{"formula": "reaction [Cu(H₂O)₄]⁺ + C₂O₄²⁻ ⇌ [Cu(C₂O₄)(H₂O)]⁻ + 3 H₂O in aqueous solution", "case": "ligand, in any protonation state: oxalate", "xc": "ωB97M-V/SMD//B3LYP-D4 with 12 explicit outer waters plus a DLPNO-CCSD(T) correction found without them", "remark": "the same calculation in ωB97M-V/SMD missed its lab check; the method's mean absolute error on like measurements is 2.3 log units", "log10 of the complex formation constant at 25 °C": 5.7}
{"formula": "aqueous-phase ligand substitution [Cu(H₂O)₆]²⁺ + C₄H₄NO₂⁻ → [Cu(C₄H₄NO₂)(H₂O)₄]⁺ + 2 H₂O", "case": "ligand, in any protonation state: succinimidate", "xc": "PBE0-D3(BJ)/SMD//B3LYP-D4 with 12 explicit outer waters", "remark": "the same calculation in ωB97M-V/SMD missed its lab check; the method's mean absolute error on like measurements is 2.2 log units; a structure keeps a stray imaginary mode", "log10 of the complex formation constant at 25 °C": 9.8}
{"formula": "[Ag(H₂O)₅]⁺(aq) + C₂H₇NO(aq) ⇌ [Ag(C₂H₇NO)(H₂O)]⁺(aq) + 4 H₂O", "case": "ligand, in any protonation state: ethanolamine", "xc": "ωB97M-V/SMD//B3LYP-D4 with no outer waters", "remark": "this method missed its lab check; the method's mean absolute error on like measurements is 8.1 log units; a structure keeps a stray imaginary mode", "log10 of the complex formation constant at 25 °C": 7.7, "standard reaction free energy ΔG° at 25 °C [kJ mol⁻¹]": -44.2}
{"formula": "the aqueous equilibrium [In(H2O)6]³⁺ + C3H5NO2S²⁻ ⇌ [In(C3H5NO2S)(H2O)4]⁺ + 2 H2O", "case": "ligand, in any protonation state: L-cysteinate", "xc": "PBE0-D3(BJ)/SMD//B3LYP-D4 with 12 explicit outer waters", "remark": "the same calculation in ωB97M-V/SMD missed its lab check; the method's mean absolute error on like measurements is 2.2 log units", "log10 of the complex formation constant at 25 °C": 20.4}
{"formula": "[Zn(C₂H₃N₃)(H₂O)₅]²⁺ + C₂H₃N₃ ⇌ [Zn(C₂H₃N₃)₂(H₂O)₄]²⁺ + H₂O in water", "case": "ligand, in any protonation state: 1,2,4-triazole", "xc": "PBE0-D3(BJ)/SMD//B3LYP-D4 with 12 explicit outer waters", "remark": "the same calculation in ωB97M-V/SMD missed its lab check; the method's mean absolute error on like measurements is 2.2 log units", "log10 of the complex formation constant at 25 °C": 0.8}
{"formula": "displacement of H₂O from [Au(H₂O)₄]³⁺ by C₃H₄N₂ to form [Au(C₃H₄N₂)(H₂O)₃]³⁺ in aqueous solution", "case": "ligand, in any protonation state: imidazole", "xc": "ωB97M-V/C-PCM//B3LYP-D4 with no outer waters", "remark": "the same calculation in ωB97M-V/SMD missed its lab check", "log10 of the complex formation constant at 25 °C": 28.3}
{"formula": "[Zn(H₂O)₆]²⁺ + C₂H₆O₂ = [Zn(C₂H₆O₂)(H₂O)₄]²⁺ + 2 H₂O (aqueous)", "case": "ligand, in any protonation state: ethylene glycol", "xc": "PBE0-D3(BJ)/SMD//B3LYP-D4 with no outer waters", "remark": "the same calculation in ωB97M-V/SMD missed its lab check; the method's mean absolute error on like measurements is 8.8 log units", "log10 of the complex formation constant at 25 °C": 0.4}
{"formula": "the aqueous equilibrium [Au(H2O)4]³⁺ + C2H7NO ⇌ [Au(C2H7NO)(H2O)3]³⁺ + H2O", "case": "ligand, in any protonation state: ethanolamine", "xc": "r2SCAN-D4/SMD//B3LYP-D4 with 12 explicit outer waters", "remark": "the same calculation in ωB97M-V/SMD missed its lab check; the method's mean absolute error on like measurements is 1.9 log units", "log10 of the complex formation constant at 25 °C": 12.9}
{"formula": "the aqueous equilibrium [Co(H2O)6]²⁺ + C4H4O5²⁻ ⇌ [Co(C4H4O5)(H2O)3] + 3 H2O", "case": "ligand, in any protonation state: L-malate", "xc": "LC-ωPBE-D3(BJ)/SMD//B3LYP-D4 with no outer waters", "remark": "the same calculation in ωB97M-V/SMD missed its lab check; the method's mean absolute error on like measurements is 8.8 log units", "log10 of the complex formation constant at 25 °C": 14.8}
{"formula": "the aqueous equilibrium [Zn(H2O)6]²⁺ + C2H4O7P2⁴⁻ ⇌ [Zn(C2H4O7P2)(H2O)3]²⁻ + 3 H2O", "case": "ligand, in any protonation state: 1-hydroxyethane-1,1-diphosphonate", "xc": "ωB97M-V/C-PCM//B3LYP-D4 with no outer waters", "remark": "the same calculation in ωB97M-V/SMD missed its lab check", "log10 of the complex formation constant at 25 °C": 43.4}
{"formula": "[Cu(H₂O)₆]²⁺ + C₂F₃O₂⁻ = [Cu(C₂F₃O₂)(H₂O)₅]⁺ + H₂O (aqueous)", "case": "ligand, in any protonation state: trifluoroacetate", "xc": "LC-ωPBE-D3(BJ)/SMD//B3LYP-D4 with no outer waters", "remark": "the same calculation in ωB97M-V/SMD missed its lab check; the method's mean absolute error on like measurements is 8.8 log units", "log10 of the complex formation constant at 25 °C": 4.8}
{"formula": "[Cd(H₂O)₇]²⁺ + C₂H₃O₂⁻ = [Cd(C₂H₃O₂)(H₂O)₆]⁺ + H₂O (aqueous)", "case": "ligand, in any protonation state: acetate", "xc": "DLPNO-CCSD(T)/CBS//B3LYP-D4 plus ωB97M-V/SMD solvation with no outer waters", "remark": "the same calculation in ωB97M-V/SMD missed its lab check; the method's mean absolute error on like measurements is 9.5 log units", "log10 of the complex formation constant at 25 °C": 4.8}
{"formula": "[Ru(H₂O)₆]²⁺ + NO₃⁻ = [Ru(NO₃)(H₂O)₅]⁺ + H₂O (aqueous)", "case": "ligand, in any protonation state: nitrate", "xc": "r2SCAN-D4/SMD//B3LYP-D4 with no outer waters", "remark": "the same calculation in ωB97M-V/SMD missed its lab check; the method's mean absolute error on like measurements is 8.8 log units", "log10 of the complex formation constant at 25 °C": 7.2}
{"formula": "aqueous equilibrium [Al(SO4)(H2O)5]⁺ + SO4²⁻ ⇌ [Al(SO4)2(H2O)4]⁻ + H2O", "case": "ligand, in any protonation state: sulfate", "xc": "LC-ωPBE-D3(BJ)/SMD//B3LYP-D4 with no outer waters", "remark": "the same calculation in ωB97M-V/SMD missed its lab check; the method's mean absolute error on like measurements is 8.8 log units", "log10 of the complex formation constant at 25 °C": 13.5}
{"formula": "aqueous equilibrium [Ce(H2O)8]³⁺ + C3H2O4²⁻ ⇌ [Ce(C3H2O4)(H2O)8]⁺", "case": "ligand, in any protonation state: malonate", "xc": "PBE0-D3(BJ)/SMD//B3LYP-D4 with no outer waters", "remark": "the same calculation in ωB97M-V/SMD missed its lab check; the method's mean absolute error on like measurements is 8.8 log units", "log10 of the complex formation constant at 25 °C": 11.0}
{"formula": "aqueous equilibrium [Cu(CN)3]²⁻ + CN⁻ ⇌ [Cu(CN)4]³⁻", "case": "ligand, in any protonation state: cyanide", "xc": "PBE0-D3(BJ)/SMD//B3LYP-D4 with no outer waters", "remark": "the same calculation in ωB97M-V/SMD missed its lab check; the method's mean absolute error on like measurements is 8.8 log units", "log10 of the complex formation constant at 25 °C": 0.9}
{"formula": "the aqueous equilibrium [Cu(C2O4)(H2O)]⁻ + C2O4²⁻ ⇌ [Cu(C2O4)2]³⁻ + H2O", "case": "ligand, in any protonation state: oxalate", "xc": "LC-ωPBE-D3(BJ)/SMD//B3LYP-D4 with no outer waters", "remark": "the same calculation in ωB97M-V/SMD missed its lab check; the method's mean absolute error on like measurements is 8.8 log units", "log10 of the complex formation constant at 25 °C": 2.6}
{"formula": "reaction [TiF₅(H₂O)]⁻ + F⁻ ⇌ [TiF₆]²⁻ + H₂O in aqueous solution", "xc": "r2SCAN-D4/SMD//B3LYP-D4 with 12 explicit outer waters", "remark": "the same calculation in ωB97M-V/SMD missed its lab check; the method's mean absolute error on like measurements is 1.9 log units", "log10 of the complex formation constant at 25 °C": 0.9}
{"formula": "complex formation in water (HO₂⁻ + [Y(H₂O)₈]³⁺ ⇌ [Y(HO₂)(H₂O)₆]²⁺ + 2 H₂O)", "case": "ligand, in any protonation state: peroxide", "xc": "ωB97M-V/SMD//B3LYP-D4 with 12 explicit outer waters", "remark": "this method missed its lab check; the method's mean absolute error on like measurements is 1.8 log units", "log10 of the complex formation constant at 25 °C": 4.9, "standard reaction free energy ΔG° at 25 °C [kJ mol⁻¹]": -27.9}
{"formula": "aqueous equilibrium [GeF3]⁻ + F⁻ ⇌ [GeF4]²⁻", "xc": "r2SCAN-D4/SMD//B3LYP-D4 with 12 explicit outer waters", "remark": "the same calculation in ωB97M-V/SMD missed its lab check; the method's mean absolute error on like measurements is 1.9 log units", "log10 of the complex formation constant at 25 °C": -4.8}
{"formula": "[Cd(H₂O)₇]²⁺ + C₆H₅N₃ = [Cd(C₆H₅N₃)(H₂O)₅]²⁺ + 2 H₂O (aqueous)", "case": "ligand, in any protonation state: benzotriazole", "xc": "r2SCAN-D4/SMD//B3LYP-D4 with 12 explicit outer waters", "remark": "the same calculation in ωB97M-V/SMD missed its lab check; the method's mean absolute error on like measurements is 1.9 log units", "log10 of the complex formation constant at 25 °C": 2.4}
{"formula": "reaction [Fe(H₂O)₆]³⁺ + C₆H₄O₂²⁻ ⇌ [Fe(C₆H₄O₂)(H₂O)₄]⁺ + 2 H₂O in aqueous solution", "case": "ligand, in any protonation state: catecholate", "xc": "LC-ωPBE-D3(BJ)/SMD//B3LYP-D4 with no outer waters", "remark": "the same calculation in ωB97M-V/SMD missed its lab check; the method's mean absolute error on like measurements is 8.8 log units; a ligand is largely a radical, so the oxidation state is only formal", "log10 of the complex formation constant at 25 °C": 55.9}
{"formula": "displacement of H₂O from [Fe(H₂O)₆]³⁺ by C₂H₃N to form [Fe(C₂H₃N)(H₂O)₅]³⁺ in aqueous solution", "case": "ligand, in any protonation state: acetonitrile", "xc": "ωB97M-V/SMD//B3LYP-D4 with no outer waters", "remark": "this method missed its lab check; the method's mean absolute error on like measurements is 8.1 log units", "log10 of the complex formation constant at 25 °C": -1.7, "standard reaction free energy ΔG° at 25 °C [kJ mol⁻¹]": 9.6}
{"formula": "[NiF(H₂O)₅]⁺(aq) + F⁻(aq) ⇌ [NiF₂(H₂O)₄](aq) + H₂O", "xc": "ωB97M-V/C-PCM//B3LYP-D4 with no outer waters", "remark": "the same calculation in ωB97M-V/SMD missed its lab check", "log10 of the complex formation constant at 25 °C": 10.9}